Computed values

Ag_In defect in a free-standing InSe monolayer; hybrid DFT (HSE06) (remark: a charge is only barely stable; such values missed their lab check); (2-/-) charge transition level above the VBM: 2.25 eV; (2-/-) charge transition level below the CBM: 0.02 eV; vacuum-referenced (-1/-2) charge transition level: -4.19 eV
N-on-S substitutional defect in unsupported monolayer 2H-MoS$_2$ subjected to 2% equibiaxial compression; dielectric-dependent range-separated hybrid r2SCAN (remark: such values missed their lab check); (0/+) charge transition level above the VBM: 0.10 eV; donor ionization energy (0/+): 2.91 eV; vacuum-referenced (+1/0) charge transition level: -6.47 eV; acceptor ionization energy (-/0): 1.31 eV; (-/0) charge transition level below the CBM: 1.70 eV; vacuum-referenced (0/-1) charge transition level: -5.27 eV